{"compound": "Cl-terminated Ge(100)-(2×1), one Cl per dimer atom", "system": "etch step (*Ge)2GeCl2 + Br(g) → (*Ge)GeBrCl2 + *Ge• (Br• breaking the Ge-Ge back bond; once the site has reacted with 1 Cl2), periodic surface cell, 1.28 nm² in area", "method": "r2SCAN+rVV10", "remark": "includes the strain of a crowded layer; its electronic state is in doubt", "Ge-Br distance at the transition state (a bond that the reaction forms) [Å]": 3.11, "Ge-Ge distance at the transition state (a bond that the reaction breaks) [Å]": 2.59, "lower bound on the transition state's imaginary frequency [cm-1]": 47}